m-HfO2, sulfur–scandium complex (S_O–Sc_Hf); HSE06 (remark: the host may rearrange around S_O–Sc_Hf(+7); S_O–Sc_Hf(+7) may not be converged; a level of S_O–Sc_Hf may be missing); net magnetic moment of the defect with charge +7 0 μ_B